Computed values

EuAgBi in P63/mmc, ε_biax = +1% in the (0001) plane by DFT (PBEsol) → largest spin moment on one atom 6.598 μB, energy relative to the unstrained cell 1.916 meV/atom, mean in-plane stress, positive in tension 1.161 GPa
SrBiFeMnO6 in R3 by DFT (PBE) → largest spin moment on one atom 3.807 μB
Sr2LaRuO6 in R-3, ε_biax = +1.5% in the (11-20) plane by vdW-DF → largest spin moment on one atom 1.946 μB
Na5Ni9O16 in P2/m by PBE+U → largest spin moment on one atom 1.760 μB
SrCaFeBiO6 in F-43m, same cell size and shape as BaCaFeBiO6 by vdW-DF-cx → largest spin moment on one atom 2.465 μB
rutile MnF2 in P42/mnm, +3.6% biaxial strain in the (001) plane, other dimensions held by PBE+U (remark: not the ground state) → largest spin moment on one atom 4.516 μB; vs experimental value: unstrained MnF2 (rutile, P42/mnm): ordered moment = 5 μB (for Mn)
VSSe in P-6m2, ferromagnetic configuration by HSEsol → largest spin moment on one atom 1.185 μB
NdAl2BO6 in R32 by DFT (PBEsol) (remark: not the ground state) → largest spin moment on one atom 2.796 μB
CrPd2NiB2 in C222 by DFT (PBE) → largest spin moment on one atom 3.520 μB
MnCl2 in C2/m, +2.4% biaxial strain in the (001) plane, other dimensions held by rev-vdW-DF2 → largest spin moment on one atom 4.420 μB, energy relative to the unstrained cell 5.397 meV/atom, mean in-plane stress, positive in tension 1.831 GPa
Mg2Mn9GaO16 in R3m by r2SCAN meta-GGA → largest spin moment on one atom 4.420 μB
Bi2FeAlO6 in R3, uniaxially strained by +2.25% along [0001], zero transverse strain by DFT (PBEsol) (remark: not the ground state) → largest spin moment on one atom 3.949 μB, energy relative to the unstrained cell 2.674 meV/atom, uniaxial stress, positive in tension 3.650 GPa